- F-covered Cu(111) at a coverage of 1.5 F atoms/nm², starting from the clean surface, surface area of 0.66 nm² per cell: r2SCAN+rVV10 (remark: from a provisional projection) mean F-Cu ICOHP (added F bonded to 3 Cu, in an fcc hollow) -1.06 eV, mean F-Cu bond order ICOBI (added F bonded to 3 Cu, in an fcc hollow) 0.11